With r²SCAN+rVV10, we obtain for Tl$_2$AuSbBr$_6$ (P1) a field gradient Vzz (Au) of -34.1 ×10²¹ V/m², a field gradient's asymmetry (Au) of 0.21, a quadrupole coupling size (Au) of 450 MHz and a highest NQR line (Au) of 227 MHz.